Compound  Symmetry  System  Functional  Remark  Ionisation energy [eV]
Br4 I2 Rb2 Ti1 (001)  C2/m  12.4 Å thin film  DFT (LDA)  -  6.03
ordered SnSe$_{0.25}$Te$_{0.75}$ (010)  P2/c  8.8 Å thin film  optB88-vdW  -  4.38
In2 N3 Sc1 (11$\bar{2}$0)  P3m1  3.5 Å thin film  DFT (PBEsol)  -  4.52
Ca2 I6 Mn1  -  substitutional Br on the I site (Br$_{\mathrm{I}}$) in a sheet, substituted fraction x = 1/24  DFT (r2SCAN)  -  6.52
LiNbO3-type MgTiO$_3$ (11$\bar{2}$0)  R3c  5.1 Å thin film  DFT (r2SCAN)  -  6.95
O3 Pt1 Sr1 (11$\bar{2}$0)  R$\bar{3}$  11.1 Å thin film  DFT (r2SCAN)  -  4.72
Ba1 Mg1 O2 (100)  P4/nmm  5.9 Å thin film  HISS  -  5.26
Pb1 Se1 Sn4 Te4 (100)  I4/mmm  8.8 Å thin film  rev-vdW-DF2  -  4.57
Cu1 O6 Y3 (110)  P$\bar{1}$  11.5 Å thin film  hybrid DFT (HSE06)  -  6.58
Pb1 S2 Sn1 (010)  Pmmn  8.8 Å thin film  WC  -  4.06
Y2NiF8  C2/m  (110) surface, 16.5 Å film  DFT (r2SCAN)  -  5.57
CrS2  R3m  sheet, 3 layers  LAK  doubtful  5.77